First-principles data

DFT-r2SCAN run on LiSr3OsO6 [R-3c] finished: formation energy = -2.48 eV/atom
DFT-r2SCAN run on YTaCo4B4 [P4/mmm] finished: formation energy = -0.47 eV/atom
r²SCAN+U run on BaCo(CO3)F2 [P63] finished: formation energy = -2.52 eV/atom
r²SCAN+rVV10 run on CS2 [Cmce] finished: formation energy = 0.31 eV/atom
DFT-r2SCAN run on Y6PdAu5 [Cmmm] finished: formation energy = -0.91 eV/atom
DFT-r2SCAN run on Hf2Rh9Sn [P4/mmm] finished: formation energy = -0.61 eV/atom
DFT-r2SCAN run on Cu5Au2Ge [I4/mmm] finished: formation energy = 0.00 eV/atom
DFT-r2SCAN run on Sr2ZnBiN [P4/mmm] finished: formation energy = -0.71 eV/atom
DFT-r2SCAN run on Eu3Ge5 [Cmcm] finished: formation energy = -0.67 eV/atom
r²SCAN+rVV10 run on LiAg2Bi3Se6 [C2/m] finished: formation energy = -0.49 eV/atom
DFT-r2SCAN run on Co5RhAl6 [Cmmm] finished: formation energy = -0.63 eV/atom
r²SCAN+U run on Fr4PuO5 [I4] finished: formation energy = -2.04 eV/atom